[DFT (r2SCAN)] Ca5Ag4Au [P4/mmm]: average interband dielectric loss factor ε″ over the 800–2500 nm band = 4.1
[DFT (r2SCAN)] HfTi4N6 [Cmcm]: average interband dielectric loss factor ε″ over the 800–2500 nm band = 15
[DFT (r2SCAN)] rhombohedral RuNi2Sc4 [R-3m, No. 166]: average interband dielectric loss factor ε″ over the 800–2500 nm band = 35
[DFT (r2SCAN)] rhombohedral Pd7Ca2SrB2 [R-3m, No. 166]: average interband dielectric loss factor ε″ over the 800–2500 nm band = 40
[DFT (r2SCAN)] tetragonal InZn4Ba2Si3 [P-4m2, No. 115]: average interband dielectric loss factor ε″ over the 800–2500 nm band = 19
[DFT (r2SCAN)] orthorhombic Au2K3 [Immm, No. 71]: average interband dielectric loss factor ε″ over the 800–2500 nm band = 6.2
[DFT (r2SCAN)] orthorhombic Zn6CuRu [Cmmm, No. 65]: average interband dielectric loss factor ε″ over the 800–2500 nm band = 38
[DFT (r2SCAN)] rhombohedral Ni2FeLa [R-3m, No. 166]: average interband dielectric loss factor ε″ over the 800–2500 nm band = 41
[DFT (r2SCAN)] monoclinic ZnY4PSe2 [P2/m, No. 10]: average interband dielectric loss factor ε″ over the 800–2500 nm band = 22
[DFT (r2SCAN)] tetragonal ZnMoTi2 [P4/mmm, No. 123]: average interband dielectric loss factor ε″ over the 800–2500 nm band = 28
[DFT (r2SCAN)] orthorhombic Ga4NiHf [Cmcm, No. 63]: average interband dielectric loss factor ε″ over the 800–2500 nm band = 47
[DFT (r2SCAN)] TiNbRu2 [P4/mmm]: average interband dielectric loss factor ε″ over the 800–2500 nm band = 42
[DFT (r2SCAN)] Sr4Pt3Si [Pmm2]: average interband dielectric loss factor ε″ over the 800–2500 nm band = 17
[DFT (r2SCAN)] tetragonal Co3Y2P4 [P-4m2, No. 115]: average interband dielectric loss factor ε″ over the 800–2500 nm band = 27
[DFT (r2SCAN)] orthorhombic Pd2Ni3W [Cmmm, No. 65]: average interband dielectric loss factor ε″ over the 800–2500 nm band = 59
[r2SCAN+rVV10] orthorhombic Ag5TlTe4 [Immm, No. 71]: average interband dielectric loss factor ε″ over the 800–2500 nm band = 15
[DFT (r2SCAN)] SrSc2Pt2 [I4/mmm]: average interband dielectric loss factor ε″ over the 800–2500 nm band = 25
[DFT (r2SCAN)] orthorhombic In2Pd5Rh [Pbam, No. 55]: average interband dielectric loss factor ε″ over the 800–2500 nm band = 39
[DFT (r2SCAN)] PdCu6Au [P-6m2]: average interband dielectric loss factor ε″ over the 800–2500 nm band = 32
[DFT (r2SCAN)] tetragonal RuFe2Mn [I4/mmm, No. 139]: average interband dielectric loss factor ε″ over the 800–2500 nm band = 40
[DFT (r2SCAN)] EuGe2-type SrGe2: average interband dielectric loss factor ε″ over the 800–2500 nm band = 8.2
[DFT (r2SCAN)] tetragonal Ir4Ru4Fe [I4/mmm, No. 139]: average interband dielectric loss factor ε″ over the 800–2500 nm band = 109
[DFT (r2SCAN)] hexagonal GaHf4AsN2 [P-6m2, No. 187]: average interband dielectric loss factor ε″ over the 800–2500 nm band = 35
[DFT (r2SCAN)] orthorhombic Sc2SbSe [Pnma, No. 62]: average interband dielectric loss factor ε″ over the 800–2500 nm band = 16
[DFT (r2SCAN)] tetragonal AlCuLaGe2 [I-4m2, No. 119]: average interband dielectric loss factor ε″ over the 800–2500 nm band = 29
[DFT (r2SCAN)] tetragonal Pt2Rh4Sc2B [I4/mmm, No. 139]: average interband dielectric loss factor ε″ over the 800–2500 nm band = 30
[DFT (r2SCAN)] orthorhombic Pb5Sr3Li6 [Immm, No. 71]: average interband dielectric loss factor ε″ over the 800–2500 nm band = 21
[DFT (r2SCAN)] monoclinic Ta2Ti3C4 [C2/m, No. 12]: average interband dielectric loss factor ε″ over the 800–2500 nm band = 28
[DFT (r2SCAN)] orthorhombic Al4Ni2Sc [Pnma, No. 62]: average interband dielectric loss factor ε″ over the 800–2500 nm band = 36
[DFT (r2SCAN)] Pt2RhGa [P4/mmm]: average interband dielectric loss factor ε″ over the 800–2500 nm band = 30
[DFT (r2SCAN)] monoclinic Zr2Y2N3 [C2/m, No. 12]: average interband dielectric loss factor ε″ over the 800–2500 nm band = 26
[DFT (r2SCAN)] orthorhombic In2Pd5Ba [Immm, No. 71]: average interband dielectric loss factor ε″ over the 800–2500 nm band = 30